Q: What does r2SCAN+rVV10 shifted to the HSE06 gap give for RbAgLaCl₅ in C2/c?
A: The refractive index at long wavelengths is 1.71, the electronic permittivity is 2.92, the refractive index at 589 nm is 1.74, the birefringence at long wavelengths is 0.037, the birefringence at 589 nm is 0.042 and the Abbe number is 35.

Q: What does GW (G₀W₀@r2SCAN) give for CaAl12O19 in P63/mmc?
A: The calculated band gap is 7.78 eV.

Q: What does r2SCAN+rVV10 shifted to the HSE06 gap give for Tl₄Ce₃S₈ in R3̄m?
A: The refractive index at 589 nm (across c) is 3.06 and the refractive index at 589 nm (along c) is 3.03.

Task: estimate the r2SCAN result for Pt₅Ge₂ in P4/mmm.
Answer: bulk modulus 216 GPa

Task: estimate the r2SCAN result for MgSeO₃ in Pnma.
Answer: volume 13.8 Å³ per atom

Q: What does r2SCAN give for C36 ZrFe2 in P63/mmc?
A: The plasma frequency is 2.76 eV, the rms Fermi velocity is 2.70 ×10⁵ m/s, the resistivity times mean free path is 18.6 ×10⁻¹⁶ Ω m², the lowest plasma frequency is 2.75 eV, the highest plasma frequency is 2.77 eV and the resistivity times mean free path along best axis is 17.1 ×10⁻¹⁶ Ω m².

Task: estimate the r2SCAN result for Ti6VSb in Amm2.
Answer: states at the Fermi level 0.83 per eV per atom

Q: What does r2SCAN give for CsAgCaCl₄ in P2₁/m?
A: The r2SCAN gap without the coupling is 4.06 eV.

Task: estimate the r2SCAN result for Y₃PdGa₃Ge₂ in P6̄2m.
Answer: field gradient Vzz (Y) -1.95 ×10²¹ V/m², field gradient's asymmetry (Y) 0.09, field gradient Vzz (Pd) -1.32 ×10²¹ V/m², field gradient's asymmetry (Pd) 0.00, quadrupole coupling size (Pd) 21.0 MHz and highest NQR line (Pd) 6.30 MHz

Task: estimate the r2SCAN result for SrLaRhO4 in I4mm.
Answer: permittivity at 633 nm (ε1) 7.9 and permittivity at 633 nm (ε2) 2.4

Task: estimate the r2SCAN result for YPt₂Ge in Pnma.
Answer: mean Bader charge (Y) 1.84 e, mean Bader charge (Pt) -1.04 e and mean Bader charge (Ge) 0.24 e

Q: What does r2SCAN give for LaNiIrGe2 in I-4m2?
A: The electrons per atom (filled shells, La 5d) is 2.2, the band centre from the Fermi level (filled shells, La 5d) is -2.85 eV, the electrons per atom (filled shells, La 4f) is 0.2, the band centre from the Fermi level (filled shells, La 4f) is -2.10 eV, the electrons per atom (filled shells, Ni 3d) is 8.8 and the band centre from the Fermi level (filled shells, Ni 3d) is -2.35 eV.